r²SCAN gives Hf2ZrC2N (space group P3m1) a N(E) within ~0.2 eV of E_F of 0.156 states/eV per atom. PBEsol+SOC predicts that IrCo (0 0 1) (space group I41/amd) (3.7 Å thick layer) has a N(E) within ~0.2 eV of E_F of 1.905 states/eV per atom, a max. atomic spin moment m_s of 1.186 μB and a maximum absolute local orbital moment of 0.072 μB. r²SCAN predicts that Y2SnC (11-20) (space group R-3m) (7.2 Å thick layer) (remark: doubtful) has a N(E) within ~0.2 eV of E_F of 0.312 states/eV per atom. r²SCAN gives the (11-20) surface of Rh3Co4 (space group R3m) (3.9 Å film) a N(E) within ~0.2 eV of E_F of 1.036 states/eV per atom, a spin polarisation near the Fermi level of -55.26 % and a max. atomic spin moment m_s of 2.279 μB. HSE06 predicts that the (11-20) surface of Ti2TaMo3 (space group P3m1) (4.5 Å film) has a N(E) within ~0.2 eV of E_F of 1.210 states/eV per atom. r²SCAN gives Sr2GdO4 (0 1 0) (space group Pbam) (10.0 Å thick layer) a N(E) within ~0.2 eV of E_F of 0.399 states/eV per atom, a spin polarisation near the Fermi level of 99.97 % and a max. atomic spin moment m_s of 6.621 μB. PBEsol predicts that TiAl (space group R-3m) has a N(E) within ~0.2 eV of E_F of 1.130 states/eV per atom and an average v_F of 3.069 10⁵ m/s. LDA gives InSn3Se4 (1 1 0) (space group P4/mmm) (5.9 Å thick layer) a N(E) within ~0.2 eV of E_F of 0.168 states/eV per atom.